Computed values

crystal  symmetry  system  method  remark  result
zinc blende gallium phosphide  -  Sn at an interstitial site, in the lowest-energy configuration along its migration path  r²SCAN  a rival form or path lies close; not checked against measurements  relaxation volume (charge +2, Fermi level at the valence band top) 31.2 Å³; relaxation volume (charge +2, Fermi level at the conduction band bottom) 25.0 Å³
4H-silicon carbide  -  Be substituting for Si adjacent to F at an interstitial site, minimum-energy configuration at every charge state  r²SCAN  not checked against measurements  relaxation volume (charge 0) 9.0 Å³; slope of the formation energy with tensile biaxial strain in the (001) plane (charge 0) -122 meV/%; slope of the formation energy with tensile strain under uniaxial stress along [100] (charge 0, minimum over orientations) -67 meV/%; slope of the formation energy with tensile strain under uniaxial stress along [100] (charge 0, maximum over orientations) -13 meV/%
zinc-blende GaAs  F-43m  Ga on As's site next to Mg on Ga's site, in its lowest form at each charge  r²SCAN  -  relaxation volume (charge +3, Fermi level at the valence band top) 23.0 Å³; relaxation volume (charge +3, Fermi level at the conduction band bottom) 76.2 Å³; slope of the formation energy with tensile biaxial strain in the (001) plane (charge +3, Fermi level at the valence band top) -119 meV/%; slope of the formation energy with tensile strain under uniaxial stress along [110] (charge +3, Fermi level at the valence band top, minimum over orientations) -59 meV/%; slope of the formation energy with tensile strain under uniaxial stress along [110] (charge +3, Fermi level at the valence band top, maximum over orientations) -58 meV/%
HfZrO$_4$ (HZO)  Pc  Sr substituting for Hf adjacent to W substituting for Hf, atomically ordered alloy, global-minimum geometry for each charge state q  HSE06  not checked against measurements  relaxation volume (charge -1, Fermi level at the valence band top) 9.9 Å³; relaxation volume (charge -1, Fermi level at the conduction band bottom) 8.2 Å³
sinoite (disilicon dinitride oxide)  -  Pd at an interstitial site, in the lowest-energy configuration along its migration path  r²SCAN  a rival form or path lies close; not checked against measurements  relaxation volume (charge +1, Fermi level at the valence band top) 0.7 Å³; relaxation volume (charge +1, Fermi level at the conduction band bottom) 11.4 Å³
zircon-type ZrSiO$_4$  -  La substituting for Zr adjacent to N substituting for O, minimum-energy configuration at every charge state  HSE06  the spin is unsure; not checked against measurements  relaxation volume (charge 0) 20.0 Å³
C (carbon)  Fd$\bar{3}$m  substitutional Ge adjacent to a C interstitial, minimum-energy configuration at every charge state  r²SCAN  -  relaxation volume (charge +1, Fermi level at the valence band top) 21.5 Å³; relaxation volume (charge +1, Fermi level at the conduction band bottom) 22.3 Å³; slope of the formation energy with tensile biaxial strain in the (001) plane (charge +1, Fermi level at the valence band top, minimum over orientations) -1245 meV/%; slope of the formation energy with tensile biaxial strain in the (001) plane (charge +1, Fermi level at the valence band top, maximum over orientations) -754 meV/%; slope of the formation energy with tensile strain under uniaxial stress along [110] (charge +1, Fermi level at the valence band top, minimum over orientations) -648 meV/%; slope of the formation energy with tensile strain under uniaxial stress along [110] (charge +1, Fermi level at the valence band top, maximum over orientations) -323 meV/%
baddeleyite-type hafnia  -  Lu substituting for Hf adjacent to Sn substituting for Hf, minimum-energy configuration at every charge state  HSE06  not checked against measurements  relaxation volume (charge +1, Fermi level at the valence band top) 8.4 Å³; relaxation volume (charge +1, Fermi level at the conduction band bottom) 8.5 Å³
HfSiO$_4$ (hafnium silicate)  I4$_1$/amd  La substituting for Hf adjacent to an O monovacancy, minimum-energy configuration at every charge state  DD-r2SCAN  not checked against measurements  relaxation volume (charge -1, Fermi level at the valence band top) 12.4 Å³; relaxation volume (charge -1, Fermi level at the conduction band bottom) 8.5 Å³; slope of the formation energy with tensile biaxial strain in the (001) plane (charge -1, Fermi level at the valence band top) -249 meV/%; slope of the formation energy with tensile strain under uniaxial stress along [100] (charge -1, Fermi level at the valence band top, minimum over orientations) -151 meV/%; slope of the formation energy with tensile strain under uniaxial stress along [100] (charge -1, Fermi level at the valence band top, maximum over orientations) -85 meV/%
rhombohedral LAO  R$\bar{3}$c  Co at an interstitial site, in the lowest-energy configuration along its migration path  PBEsol  rough, as the host's stress is far from linear; a rival form or path lies close; depends on the cell's size; not checked against measurements  relaxation volume (charge 0) 12.2 Å³
RuSi (ruthenium monosilicide)  Pm$\bar{3}$m  Br trapped at a vacancy of Ru, Br with 8 Si and 4 Ru neighbors  r²SCAN  rough, from a coarse k-mesh  relaxation volume 13.7 Å³
cubic indium phosphide  F$\bar{4}$3m  Ga at an interstitial site, in the lowest-energy configuration along its migration path  HSE06  the same calculation in r2SCAN missed its lab check  relaxation volume (charge +3, Fermi level at the valence band top) 26.1 Å³; relaxation volume (charge +3, Fermi level at the conduction band bottom) 68.6 Å³